Compound & Case & Method & Remark & Isotropic component of the ¹⁷⁷Hf hyperfine tensor [MHz] & ¹⁷⁷Hf dipolar HFC A_dip (A∥ = A_iso + 2A_dip) [MHz] \\
\hline
monoclinic hafnium oxide & In(Hf)–Si(Hf) pair, charge 0, spin 1/2, about C1 symmetry, nucleus: Hf with 7 O at 2.03 to 2.25 Å, 2.22 Å from the atom with the most spin & DD-PBE0 on HSE06 geometries & a lower, rearranged state exists; the isotropic part lacks core polarization & -21.1 & 0.66 \\